First-principles data

Pd₅PtTa₄ (Cmmm, No. 65)
functional: DFT-LDA
density of states within about 0.4 eV of the Fermi level: 0.670 states/eV per atom